First-principles data

Calculations on CoNiAl₂ (Pmm2) (+1% uniaxial strain along [001], other dimensions held) with SCAN yield a density of states within about 0.2 eV of the Fermi level of 0.520 states/eV per atom and a mean Fermi velocity of 3.631 10⁵ m/s. Calculations on ZrMoS4 (P-6m2) (+1.6% uniaxial strain along [0001]) with PW91 (remark: doubtful) yield a density of states within about 0.2 eV of the Fermi level of 0.153 states/eV per atom. Calculations on TcO₂ (technetium dioxide) (P4₂/mnm) with DFT (PBE) yield a density of states within about 0.2 eV of the Fermi level of 0.649 states/eV per atom and an energy relative to the P21/c structure of 49.28 meV/atom. Calculations on PtCdS₂ (P4/mmm) with DFT (PBEsol) yield a density of states within about 0.2 eV of the Fermi level of 0.318 states/eV per atom, a mean Fermi velocity of 8.842 10⁵ m/s, a shear modulus (Hill average) of 39.57 GPa, a Young's modulus (Hill average) of 107.1 GPa, an elastic constant C11 of 184.7 GPa and an elastic constant C12 of 135.2 GPa. With DFT (PBEsol), we obtain for Mo₃Ru₃Ge₂Si (P6̄) a density of states within about 0.2 eV of the Fermi level of 1.041 states/eV per atom. Calculations on NbVO₄ (Cmmm) with DFT (PBE) yield a density of states within about 0.2 eV of the Fermi level of 0.558 states/eV per atom, a spin polarisation near the Fermi level of 84.36 % and a largest spin moment on one atom of 1.598 μB. Calculations on PtSi (platinum silicide) (Pm3̄m) with DFT-LDA yield a density of states within about 0.2 eV of the Fermi level of 0.324 states/eV per atom and an energy relative to the Pnma structure of 418.1 meV/atom. With revPBE, we obtain for AlBNP (Cm) (+1% uniaxial strain along [001], other dimensions held) a density of states within about 0.2 eV of the Fermi level of 0.132 states/eV per atom, an energy relative to the unstrained cell of 0.998 meV/atom and a uniaxial stress, positive in tension of 2.594 GPa. With r2SCAN+SOC, we obtain for TiTa₂Nb₂N₅ (C2/m) a density of states within about 0.2 eV of the Fermi level of 0.337 states/eV per atom. With RPBE, we obtain for ZrVC₂ (P4/mmm) a density of states within about 0.2 eV of the Fermi level of 0.507 states/eV per atom and a mean Fermi velocity of 3.828 10⁵ m/s. Calculations on InB₂N₂Sb (P3m1) with r2SCAN+rVV10 yield a density of states within about 0.2 eV of the Fermi level of 0.123 states/eV per atom. With DFT (PBE), we obtain for MgFeO3 (R-3) (remark: doubtful: the average over energy may be far from the value at the Fermi level itself, and can even change the other way) a density of states within about 0.2 eV of the Fermi level of 0.592 states/eV per atom. Calculations on ordered Hf₀.₂Zr₀.₄Ti₀.₄N (Immm) (-1% biaxial strain in the (001) plane) with DFT (PBEsol) yield a density of states within about 0.2 eV of the Fermi level of 0.368 states/eV per atom, an energy relative to the unstrained cell of 3.866 meV/atom and a mean in-plane stress, positive in tension of -5.835 GPa. With DFT (PBEsol), we obtain for GaInN2 (P4/mmm) (at 3 GPa) (remark: doubtful) a density of states within about 0.2 eV of the Fermi level of 0.115 states/eV per atom. With WC, we obtain for Cu2MnSn (Cmcm) (-1.5% biaxial strain in the (100) plane) a density of states within about 0.2 eV of the Fermi level of 0.509 states/eV per atom, a spin polarisation near the Fermi level of -27.34 % and a largest spin moment on one atom of 3.417 μB. In experiments on unstrained Cu2MnSn (Heusler, Fm-3m), the ordered moment is 4.1 μB (for Mn). With DFT (PBEsol), we obtain for RuCo₅ (C2/m) (-2% biaxial strain in the (100) plane) a density of states within about 0.2 eV of the Fermi level of 1.532 states/eV per atom, a spin polarisation near the Fermi level of -20.07 %, a largest spin moment on one atom of 1.507 μB, an energy relative to the unstrained cell of 15.33 meV/atom and a mean in-plane stress, positive in tension of -11.62 GPa. With DFT-LDA, we obtain for ThAu₂ (P6/mmm) a density of states within about 0.2 eV of the Fermi level of 0.609 states/eV per atom and a mean Fermi velocity of 4.810 10⁵ m/s. With DFT (PBEsol), we obtain for cubic barium ruthenate (+2% uniaxial strain along [111]) (remark: doubtful) a density of states within about 0.2 eV of the Fermi level of 0.699 states/eV per atom and a largest spin moment on one atom of 0.622 μB. With WC, we obtain for Pt₂GaSb (Pmn2₁) a density of states within about 0.2 eV of the Fermi level of 0.266 states/eV per atom. With DFT-LDA, we obtain for PdPt2Ni2 (Imm2) a density of states within about 0.2 eV of the Fermi level of 1.825 states/eV per atom, a spin polarisation near the Fermi level of -37.99 % and a largest spin moment on one atom of 0.678 μB. With DFT-LDA, we obtain for Al₂MnCu (P4/mmm) a density of states within about 0.2 eV of the Fermi level of 0.453 states/eV per atom, a mean Fermi velocity of 4.140 10⁵ m/s, a spin polarisation near the Fermi level of -14.72 % and a largest spin moment on one atom of 2.025 μB. With PW91, we obtain for Sr₂MnFeO₆ (P4/mmm) (-1.6% biaxial strain in the (100) plane) a density of states within about 0.2 eV of the Fermi level of 0.223 states/eV per atom, a spin polarisation near the Fermi level of 46.96 %, a largest spin moment on one atom of 3.046 μB, an energy relative to the unstrained cell of 6.536 meV/atom and a mean in-plane stress, positive in tension of -5.800 GPa. Calculations on Ni₃Sn₂Sb₂ (Cm) with r2SCAN meta-GGA yield a density of states within about 0.2 eV of the Fermi level of 0.388 states/eV per atom. With DFT (PBE), we obtain for Cu (copper) (I4/mmm) a density of states within about 0.2 eV of the Fermi level of 0.299 states/eV per atom and a mean Fermi velocity of 10.93 10⁵ m/s.